Calculations on Ir(acac)3(ads) → Ir(CH3C(O)CC(CH3)O)(acac)2(ads) + H(ads) on O-precovered Ir(211) (5.5 O/nm²) (1.82 nm² cell, acac: acetylacetonate) with harmonic transition-state theory on rev-vdW-DF2 (remark: this method missed its lab check on clean surfaces' barriers; the layer rearranges into a higher form than its reference, and a lower one may exist; the search may have missed a lower arrangement of the layer; any barrier to entering the layer is left out; may be too fast, as any rise to the separated fragments isn't counted) yield a log10 of the reaction probability per collision from the gas (300 °C, if the layer doesn't block it) of -0.1.
Calculations on the reaction NiCp(NO)* → Ni(Cp)* + NO* on Ni-terminated δ-Ni2Si(100) (axes b < a < c) precovered with 13.4 Si per nm² (1.05 nm² cell) with harmonic transition-state theory on r²SCAN+rVV10//rev-vdW-DF2 (remark: the same calculation in rev-vdW-DF2 missed its lab check on clean surfaces' barriers; may be too fast, as any rise to the separated fragments isn't counted) yield a log10 of the reaction probability per collision from the gas (300 °C) of 0.0.